Simulation summary

VCuAg2Te4 (#111), (0 0 1) face, outermost layer a half-occupied layer of Cu, subsurface 2 Te; r²SCAN+rVV10; surface energy 0.49 J/m²
SrSb2 (#11), (1 0 0) face, outermost layer Sr, subsurface Sb; r²SCAN+rVV10; surface energy 0.66 J/m²
CuLa3GeSe7 (#173), substitutional F impurity at the Se site, Wyckoff position 6c at (0.1, 0.58, 0.26); r²SCAN+rVV10 with HSE06 band edges; transition level above valence band (+1/-1) 1.07 eV; transition level below conduction band (+1/-1) 1.08 eV
Sb0.25Ga1.75O3 (#12), random solid solution; DFT (r2SCAN) (remark: The cell didn't keep the structure that is given, since its atoms moved up to 1.1 Å from their sites, so its values are those of a distorted form); volume 11.1 Å³ per atom